Calculated properties

Within BLYP, Ti5Cu4Al in #123 (in the unit cell of Ti5Ru4Al) is found to have a total magnetic moment per atom of 0.3 μB/atom.

CaCoS2O8 in #12 (+0.5% uniaxial deformation along [100]) was studied in BEEF-vdW, where its total magnetic moment per atom equals 0.2 μB/atom.

CoNiCuAl in P4mm (on the lattice of RuNiCuAl) was studied in rev-vdW-DF2, where its total magnetic moment per atom equals 0.5 μB/atom.

Within GGA-PBEsol, Ti3VO8 in #71 (under biaxial strain of -0.75% in the (100) plane) is found to have a total magnetic moment per atom of 0.1 μB/atom.

gamma-Fe was studied in MS2, where its total magnetic moment per atom equals 2.7 μB/atom. Experiment gives Fe (fcc, Fm-3m) a saturation moment per atom of 2.5 μB (film, metastable fcc, epitaxial, high-spin, lattice constant 3.65 A).

Within HSE, Co4NiPt4Cu in #8 (under an applied pressure of 1.5 GPa) is found to have a total magnetic moment per atom of 1.0 μB/atom.

Within GGA-PBEsol, Zn7CuO8 in P4/mmm is found to have a total magnetic moment per atom of 0.0 μB/atom.

Within GGA-PBEsol, Cu2GaMnSe4 in Aem2 (remark: not the ground state) is found to have a total magnetic moment per atom of 0.5 μB/atom.

Within GGA-PBEsol, ZrNi2Cu in I4/mmm (on the lattice of ZrPd2Cu) is found to have a total magnetic moment per atom of 0.0 μB/atom.

BaScRhO6 in P-31c (-3% biaxial strain in the (0001) plane, other dimensions held) was studied in r²SCAN, where its total magnetic moment per atom equals 0.2 μB/atom.

Na2ScTiO4 in #10 (in the unit cell of Na2ScCrO4) was studied in r²SCAN, where its total magnetic moment per atom equals 0.1 μB/atom.

Mn3FePd2Ni6 in #25 was studied in r²SCAN, where its total magnetic moment per atom equals 1.6 μB/atom.